Simulation summary

At the r²SCAN level, the B-H pair (interstitial B and interstitial H) in Ru (P63/mmc) (96-site supercell, 4.26 Å apart, sharing no host neighbours, B beside 6 Ru, H beside 6 Ru) shows a change in total relaxation volume on association of the two defects of -0.1 Å3, a largest displacement among the host lattice atoms of 0.13 angstrom, a partial charge on boron from Bader analysis of -0.05 e, a nearest B–Ru separation of 2.02 angstrom, a partial charge on hydrogen from Bader analysis of -0.20 e and a nearest H–Ru separation of 1.92 angstrom.